Simulation summary

Compound	Case	Method	Remark	log10 k$_r$ (reverse reaction, k$_r$ in s⁻¹) at 250 °C
OH-terminated amorphous HfO$_2$ (6.7 OH nm⁻²)	reaction Hf(NMe2)4 → HfC8H24N4(H)* (in which the surface's O-H bond parts, with what it took from the surface in brackets; Hf(NMe2)4 = tetrakis(dimethylamido)hafnium) at a full inhibitor layer of isopropanol (bound by iPrOH + OH* → C3H7O* + H2O; 5.0 per nm²), A = 1.19 nm², P = 10 Pa	transition-state theory on r2SCAN+rVV10	not checked against measurements; a product has no bond to the surface, and might desorb; one patch of a glass that a learned potential made; with estimated vibrations	9.4